Calculated properties

At the HSE06 on r2SCAN geometries level, a Ga atom (bonded to 4 O and 1 H; to 4 O without the defect; 1.73 Å from the defect) at an O vacancy holding two H (charge 0; as two H on metals; the missing O was bonded to 2 Ga and 1 Zn; nearest metals Ga at 1.8 Å, Zn at 1.9 Å, Ga at 2.2 Å, Zn at 3.2 Å and Ga at 3.2 Å) in Ga-Zn-O in the amorphous phase (Ga:Zn at. ratio 1:1) (remark: such values missed their lab check; a learned potential made the glass) shows a NQCC C_Q for Ga-71 of 10.3 MHz.
According to ωB97M-V//r2SCAN+rVV10, the reaction Ga* + 3 F* + DME(g) → Ga vacancy + GaF3(DME)(g) (DME = 1,2-dimethoxyethane) at a top Ga atom (originally bonded to 3 F and 2 O) on β-Ga₂O₃(010) slab with a fluorinated surface holding 11.6 F per nm² (1.37 nm² surface cell) (remark: not checked against measurements; the surface is metastable, as it has a lower form) has an overall reaction energy, normalised to the number of atoms removed of 3.38 eV.
At the PBE0-D3(BJ) level, gaseous RuO3 shows a magnitude of the electric dipole moment, μ of 0.00 D, a highest occupied molecular orbital energy of -8.79 eV, a calculated HOMO-LUMO gap of 3.82 eV, a vibrational energy at 0 K of 22.3 kJ/mol and a standard-state entropy at 298 K of 286 J/(mol K).
At the DFT (r2SCAN) level, an In atom (bonded to 6 O; 3.83 Å from the defect) at an O vacancy holding one H (charge +1; as H on metal; the missing O was bonded to 2 In and 1 Zn; nearest metals Zn at 1.9 Å, In at 1.9 Å, In at 2.1 Å, Zn at 3.4 Å and Zn at 3.5 Å) in amorphous In-Zn oxide (In:Zn = 1:1) (remark: not checked against measurements; a learned potential made the glass; without the cell's charged background, about 0.2 eV higher per unit of positive charge; with the core hole its sign may differ) shows an In 1s BE shift (initial state only) vs. mean In BE of the defect-free film of -0.23 eV and an In 1s binding energy shift in the initial-state approximation, relative to the same atom without the defect of -0.03 eV.